Simulation summary

A sheet of In2Si2Te5S was studied in vdW-DF3-opt2 (remark: doubtful: it includes the strain energy of another functional's geometry), where its E_mix (reference: InSiTe3 and InSiS3 sheets of the same type) equals 11.14 meV atom⁻¹.
A sheet of InSiTeS2 was studied in PBEsol (remark: doubtful: the cell and its end members may not have kept one structure), where its E_mix (reference: InSiTe3 and InSiS3 sheets of the same type) equals 10.51 meV atom⁻¹.